{"compound": "CrV3P4", "space_group": "Pm", "method": "PBEsol+DMFT", "highest long-lived on-site d-electron moment in the paramagnetic (PM) phase [μ_B]": 0.354, "maximum equal-time d-shell moment [μ_B]": 1.985, "quasiparticle mass enhancement 1/Z": 1.331}